Within transition-state theory on optB88-vdW//r2SCAN+rVV10, the reaction Hf(NEtMe)4 → HfC12H32N4(H)* (in which the surface's O-H bond parts, with what it took from the surface in brackets; Hf(NEtMe)4 = tetrakis(ethylmethylamido)hafnium) at a full inhibitor layer of butanethiol (bound by BuSH + OH* → C4H9S* + H2O; 3.3 per nm²) on amorphous HfO2 with 6.7 OH per nm² (1.19 nm² cell, gas at 10 Pa) (remark: not checked against measurements; from a constrained structure, not a true saddle; one patch of a glass that a learned potential made; the product can fall back, so it assumes a further step that takes 1 s; the top may be a constrained point on the way into the layer; with estimated vibrations) is found to have a log10 of the site-normalized net reaction rate in s⁻¹ at 250 °C, with competing channels neglected of -3.3 and a log10 of the site-normalized net reaction rate in s⁻¹ at 350 °C, with competing channels neglected of -5.7.

The reaction Mo(CO)6 → Mo(CO)5* + CO* at a full inhibitor layer of benzenethiol (bound by PhSH → C6H5S* + ½ H2; 2.8 per nm²), less one molecule per cell, on bare TiN(100) (1.78 nm² cell, gas at 10 Pa) was studied in transition-state theory on r2SCAN+rVV10 (remark: not checked against measurements; its electronic state is in doubt; the inhibitors move aside, over an unknown barrier; with estimated vibrations), where its Arrhenius activation energy for reaction from the adsorbed state (250 °C) equals 1.00 eV, its log10(A / s⁻¹) for the reaction from the adsorbed state at 250 °C equals 13.1, its log k (base 10, k in s⁻¹) for the surface reaction from the adsorbed state at 250 °C equals 3.5 and its log10 of the forward rate per site in s⁻¹ at 250 °C, ignoring the reverse reaction equals -1.8.

Tris(tert-butoxy)(hydroxy)silane adsorbed on a full inhibitor layer of (dimethylamino)trimethylsilane (bound by SiMe3(NMe2) + H* → SiC3H9* + C2H7N; 2.8 per nm²) on a-SiO$_2$ with an OH site density of 4.1 sites/nm² (1.45 nm² slab cell, gas phase at 10 Pa) was studied in transition-state theory on r2SCAN+rVV10 (remark: not checked against measurements; one patch of a glass that a learned potential made; the slab has a lower form; with estimated vibrations), where its log10 of the equilibrium fractional coverage of the molecular (non-dissociated) precursor state at 250 °C, ignoring its reactions equals -9.5.